Computed values

CuTiZr [Imma, no. 74] by r²SCAN -> ΔE$_{f}$ -0.02 eV per atom
In$_{2}$SrH$_{2}$ [P$\bar{3}$m1, no. 164] by revTPSS (remark: doubtful: it includes the strain energy of another functional's geometry) -> ΔE$_{f}$ -0.28 eV per atom
ZnCoSi [P2$_{1}$/m, no. 11] by HSE -> electronic density of states near the Fermi level (within about 0.2 eV) 0.302 states/eV per atom
AgCs$_{5}$Cl$_{4}$ [I4/mmm, no. 139] by GGA-PBEsol -> Debye temperature from elastic constants 120.7 K
CuK$_{4}$P$_{2}$S$_{8}$ [P$\bar{1}$, no. 2] by LDA -> magnetization M 0.07 μ_B/atom
tetragonal BaO$_{2}$, under uniaxial strain of +1.5% in the [110] direction, other dimensions fixed by HSE -> calculated bandgap 3.76 eV
Rb2Ca2SbBi [P4mm] by SCAN -> ΔE$_{f}$ -0.87 eV per atom
Fe$_{2}$Mn$_{2}$YGdSi$_{4}$ [C222, no. 21] by HSE -> magnetization M 2.03 μ_B/atom
TiRh3 [P63/mmc] by PBEsol+DMFT -> largest long-lived d-shell local moment in the paramagnetic state 0.090 μB, instantaneous d-shell moment (maximum over sites) 1.554 μB, QP mass enhancement 1.151
Pd$_{2}$Nb [Fmmm, no. 69] by LDA -> electronic density of states near the Fermi level (within about 0.4 eV) 0.694 states/eV per atom
ordered TlCl$_{0.4}$Br$_{0.6}$ [C2/m, no. 12] by GGA-PBEsol -> Hill shear modulus 7.37 GPa, isotropic Young's modulus in the Voigt–Reuss–Hill (VRH) scheme 19.85 GPa, Poisson's ratio from the Hill-averaged bulk and shear moduli 0.347, longitudinal sound velocity v$_{l}$ (polycrystalline) 2.191 km s⁻¹, transverse acoustic velocity v$_{T}$ in polycrystalline form 1.060 km s⁻¹, Debye temperature from elastic constants 109.8 K
Hf$_{2}$TaS$_{2}$Se$_{4}$ [P3m1, no. 156] by optB88-vdW (remark: doubtful: it includes the strain energy of another functional's geometry) -> ΔE$_{f}$ -1.29 eV per atom